the reaction Ru(Me-amd)2(CO)2* → Ru(CH3NC(CH3)NCH2)(Me-amd)(CO)2* + H* on Ru(10-15) precovered with 11.8 H per nm², 1.69 nm² cell, Me-amd: N,N'-dimethylacetamidinate by harmonic transition-state theory on optB88-vdW//rev-vdW-DF2 (remark: the same calculation in rev-vdW-DF2 missed its lab check on clean surfaces' barriers; an adsorbed state may be short-lived; may be too fast, as any rise to the separated fragments isn't counted) -> log10 of the forward rate constant in s⁻¹ (200 °C) 5.1, log10 of the forward rate constant in s⁻¹ (300 °C) 6.6, log10 of the forward rate constant in s⁻¹ (400 °C) 7.7
α-cristobalite SiO2(101) with 4.9 single silanols per nm², reaction O-WF5* + H2 → O-WHF4* + HF (co-reactant's ligand exchange; following O-H* + WF6 → O-WF5* + HF; the grafted W is bonded to one O of the surface), 1.63 nm² cell by RPBE//r2SCAN+rVV10 (remark: not checked against measurements) -> adsorption energy before reaction (negative if bound) 0.07 eV, reaction energy (from the separated reactants to the separated products) 1.90 eV, reaction energy (from the separated reactants to the adsorbed products, before desorption) 1.67 eV, desorption energy of the gaseous product 0.23 eV
amorphous In-Ga-Zn oxide (In:Ga:Zn = 2:1:3), In atom (bonded to 5 O; to 6 O without the defect; 2.50 Å from the defect) at an O vacancy (charge 0; the missing O was bonded to 2 In and 2 Zn; nearest metals Zn at 1.4 Å, In at 1.8 Å, Zn at 1.9 Å, In at 2.5 Å and In at 3.5 Å) by HSE06 on r2SCAN geometries (remark: such values missed their lab check, which had only other elements; a learned potential made the glass) -> quadrupole coupling C_Q of ¹¹⁵In 169 MHz
F on O's site in amorphous In-Ga-Zn oxide (In:Ga:Zn = 3:1:1), at an O site originally bonded to Ga at 1.83 Å, In at 2.07 Å, In at 2.20 Å by DD-PBE0 (remark: a learned potential made the glass; not checked against measurements; one site in one model) -> Fermi level, counted upwards from the conduction band minimum, at which the ion takes two electrons and parts into a neutral O vacancy and a distant ion (charge +1) 0.14 eV
alpha-aluminium oxide, zirconium-zirconium pair (Zr_Al–Zr_Al), charge -1, spin 1/2, about Ci symmetry, nucleus: Al with 6 O at 1.85 to 2.00 Å, 3.55 Å from the atom with the most spin, mean of 2 alike by r2SCAN on HSE06 geometries -> quadrupole coupling eQVzz/h of ²⁷Al -4.26 MHz, net spin on the atom (in its Voronoi cell) 0.001 electrons
bare a-InGaZnO4 surface, one impact of a neutral 5 eV F atom, along the normal, aimed 0.1 Å from the highest In atom, closest distance of the line 1.69 Å to O at the top and 0.10 Å to In 1.2 Å below the top, with the slab at 0 K, depths taken from the host's highest atom, positive beneath, negative above by r2SCAN molecular dynamics (remark: the total energy wasn't well conserved; one trajectory, not a mean; a learned potential made the glass) -> kinetic energy of the slab (at 56.4 fs) 1.64 eV, kinetic energy of the slab (at 74.4 fs) 1.29 eV, kinetic energy of the slab (at 115 fs) 2.13 eV, kinetic energy of the slab (at 155.7 fs) 1.84 eV
Ge dangling bond with two Ge and one O back bonds near the Ge(001)/Al2O3 interface, 0.3 Å into the Ge from interface 2, the lower (001) face of Ge against Al2O3, total charge 0, reaction: Ge-H + HF → Ge-F + H2 by r2SCAN+rVV10 (remark: one path at one site in one model; the products have a lower arrangement; not checked against measurements) -> energy of the final state relative to the neutral passivated site alone and HF in the gas 0.59 eV
commensurately strained Al0.25Ga0.75N on (0001) GaN, Ga atom (bonded to 3 N at 1.89 to 1.90 Å; 2.1 Å from the defect's centre; 0.9 Å into the GaN from the interface at the Ga face (0001) of GaN) at an N vacancy with added H (charge +2; 1.4 Å into the GaN from the interface at the Ga face (0001) of GaN) in a stack by HSE06 (remark: one small model of the interface; the alloy is an ordered stand-in; the passivant doesn't stay bonded at the defect) -> intrinsic-atomic-orbital (IAO) charge of Ga (ground state) 0.82 e
interstitially incorporated W in amorphous HfAl2O5, charge state 0, averaged over the lowest-energy site in each cell by r2SCAN+rVV10 on r2SCAN geometries (remark: not checked against measurements; a learned potential made the glass; the glass settled further in some cells) -> solution energy (against bulk W) 4.78 eV, solution energy (against a free W atom) -3.58 eV
wurtzite GaN (P63mc), B on Ga's site next to Cd on Ga's site, charge -1, atom: N with 1 B at 1.57 Å, 2 Ga at 1.95 to 1.96 Å and 1 Cd at 2.21 Å, 1.6 Å from the defect by PBEsol ΔSCF on r2SCAN geometries (remark: such values missed their lab check) -> core-level N 1s binding-energy shift (relative to the perfect crystal) -0.72 eV
MoO2Br2* → MoO2Br* + Br* on Mo(321) already carrying 12.6 × 10¹⁴ NH/cm², lateral cell area: 1.11 nm² by harmonic transition-state theory on optB88-vdW//rev-vdW-DF2 (remark: the same calculation in rev-vdW-DF2 missed its lab check on clean surfaces' barriers; may be too fast, as any rise to the separated fragments isn't counted) -> log10 of the reaction probability per collision from the gas (300 °C, if the layer doesn't block it) 0.0
reaction HCOOH* → HCO* + OH* on Ir(111) precovered with 1.9 (MeCp) per nm², lateral cell area: 1.61 nm² by harmonic transition-state theory on RPBE//rev-vdW-DF2 (remark: any barrier to entering the layer is left out) -> log10 of the reaction probability per collision from the gas (300 °C, if the layer doesn't block it) -12.5